Crystal	Space group	System	Functional	Remark	Result
monoclinic ZrO2	P21/c	N on O's site, on the O site with 4 Zr neighbours at a mean 2.21 Å, net spin 1 μB at charge 0 and 0 μB at charge -1, in a metastable form at charge 0	HSE06	one charge is never the lowest (negative U); the host also self-traps holes; such barriers missed their lab check, and real ones can be far lower	Marcus hole-capture barrier, q = -1 0.02 eV
amorphous oxide of In and Ga in the atomic ratio 3:1	-	O atom (bonded to 3 In and 1 Ga; 3.40 Å from the defect) at interstitial H (charge +1; as a hydroxyl; nearest metals In at 2.5 Å, In at 2.7 Å, In at 2.9 Å, In at 3.2 Å and In at 3.3 Å)	r2SCAN	such values missed their lab check; a learned potential made the glass	¹⁷O quadrupolar coupling constant C_Q 3.43 MHz; electric-field-gradient (EFG) asymmetry η 0.20
O(2×1)/Mo(110) with threefold-hollow adsorption at θ_O = 0.5	-	C atom (in C4H10N; bonded to 2 H, N and C; one of 2 alike) of reacted Hf(NEt2)4 (split into C12H30HfN3 (on O) and C4H10N (on Mo)), surface concentration Γ = 0.55 nm⁻²	RPBE ΔSCF on r2SCAN+rVV10 geometries	not checked against measurements; other products may be lower	core-level C 1s binding-energy shift (relative to C bonded to 2 H, N and C in gaseous Hf(NEt2)4, a mean over 8 such atoms, after adding the adsorbate-free surface's work function) -0.52 eV
clean InAs(001)-(2×4)β2	-	reaction Ga(CH3)3(g) → Ga(CH3)2* + CH3* (dissociative adsorption; Ga(CH3)2 goes to the As atom and CH3 to the In atom) at a threefold atom at the trench's edge and the dimer atom that it bears (bare In and bare As), 2.96 nm² supercell	transition-state theory on RPBE//r2SCAN+rVV10	r2SCAN+rVV10 missed its lab check on barriers	log10(rate/s⁻¹) per free site from the gas at 1 Torr, 400 °C -3.1; log10(rate/s⁻¹) per free site from the gas at 1 Torr, 550 °C -2.6; log10(rate/s⁻¹) per free site from the gas at 1 Torr, 700 °C -2.2
the reaction SiH2I2* → SiHI2* + H* on Si-terminated tetragonal MoSi2(112) precovered with 8.1 Cl per nm²	-	1.24 nm² cell	optB88-vdW//rev-vdW-DF2	the same calculation in rev-vdW-DF2 missed its lab check on clean surfaces' barriers; the layer has a lower arrangement that the search missed; the surface itself rearranges; the layer rearranges into a higher form than its reference, and a lower one may exist; may include a further rebuilding of the surface; the clean surface was searched harder than the layer; it binds differently on the clean surface	ΔΔE_TS (covered − clean, each vs. gas phase) 2.21 eV
bare GaN(10-10)	-	Cl atom (bonded to Si, and to Ga of the surface; Cl-Si 2.13 Å, Cl-surface Ga 2.53 Å; one of 2 alike) of intact adsorbed Si2Cl6, coverage 1.01 per nm²	r2SCAN ΔSCF on r2SCAN+rVV10 geometries	its lab check passed, but had no case like this; partly dissociated, with a bond stretched by over 18%; at best metastable, as a reacted form is lower	Cl 2p3/2 binding energy (referenced to the vacuum level of the adsorbate-free surface, calibrated to one measured line) 205.39 eV
low-cristobalite SiO2(101) carrying 4.9 single (Q³) SiOH groups per 100 Å²	-	reaction Zn-O-H* + Sn(NMe2)4 → Zn-O-Sn(NMe2)3* + HNMe2 (next cycle's ligand exchange; following O-H* + ZnMe2 → O-ZnMe* + CH4 and then O-ZnMe* + H2O → O-Zn(OH)* + CH4; the grafted Zn is bonded to one O and one OH of the surface), cell area 1.63 nm²	HSE06-D3(BJ)//r2SCAN+rVV10	-	theoretical thin-slab band gap including surface states before the reaction 6.74 eV; ε_HOMO of the starting slab relative to the vacuum level -8.38 eV; E_LUMO of the slab vs. vacuum (before the step) -1.64 eV; theoretical band gap of the thin slab at the transition state (surface states included) 4.49 eV; theoretical band gap of the thin slab after the reaction step (surface states included, any gas-phase product removed) 4.55 eV; highest occupied level of the slab relative to the vacuum level after the reaction and removal of any gaseous product -5.64 eV
W2C (tungsten semicarbide)	P-31m	manganese interstitial migration	r2SCAN	-	Q_Bader(Mn), lowest-energy state 0.23 e; local magnetic moment on Mn in the most stable configuration 2.07 μB; ground-state relaxation volume 10.9 Å^3; minimum Mn-C distance in the ground state 2.07 Å; minimum Mn-W distance in the ground state 2.44 Å
OH- and H-capped Si0.5Ge0.5(100) (OH on the Si, H on the Ge of each dimer, on alternate sides of the row)	-	reaction O-H* + ZnEt2 → O-ZnEt* + C2H6 (first ligand exchange), 1.22 nm² supercell	r2SCAN+rVV10	one random arrangement of the alloy	difference in zero-point energy between the transition state and the adsorbed state -0.11 eV; difference in zero-point energy between the transition state and the separated reactants -0.06 eV; ΔZPE_ads before reaction 0.05 eV; change in zero-point energy from the separated reactants to the separated products 0.06 eV
breakup of surface-bound RhCl(PF3)2 into adsorbed RhCl(PF3) and PF3 fragments on the (211) face of rhodium already carrying 7.9 NH per square nanometer	-	supercell area of 1.78 nm²	r2SCAN+rVV10//rev-vdW-DF2	the same calculation in rev-vdW-DF2 missed its lab check on clean surfaces' barriers; an adsorbed state may be short-lived; it may split as it lands; the saddle has no imaginary mode on a rigid slab; the slab's lower magnetic state isn't used; the top lies below the separated reactants or products	reaction barrier measured from the adsorbed reactant -0.41 eV
diamond cubic Si	Fd-3m	Ga on Si's site next to a vacancy of Si, in its lowest form at each charge	HSE06	the spin is unsure	thermodynamic transition level ε(0/-1) relative to the valence band maximum at a hydrostatic volumetric strain of -1.5% 0.660 eV; thermodynamic transition level ε(0/-1) relative to the valence band maximum at a hydrostatic volumetric strain of +1.5% 0.664 eV; thermodynamic transition level 0/-1 above the valence band edge for +2% biaxial strain on (001), in the most stable defect orientation 0.563 eV; ε(0/-1) − E_VBM for the lowest-energy orientation under [110] uniaxial stress at -1% strain 0.654 eV; ε(0/-1) − E_VBM for the lowest-energy orientation under [110] uniaxial stress at +1% strain 0.643 eV
B4Nb3	Immm	-	r2SCAN	not checked against measurements	total Fermi surface area, summed over both spins 29.1 Å⁻²; average carrier speed at the Fermi level 7.31 ×10⁵ m/s; electronic density of states at the Fermi energy, N(EF) 0.276 states/(eV atom)